We ran ωB97M-V//ωB97X-D3(BJ) on the gas-phase dissociation CoCp(N2)⁺ → Co(N2)⁺ + Cp (remark: not checked against measurements) and found that its dissociation energy at 0 K is 3.41 eV. We ran ωB97M-V//ωB97X-D3(BJ) on BeF⁻ → F⁻ + Be (gas phase) (remark: not checked against measurements) and found that its dissociation energy at 0 K is 3.48 eV.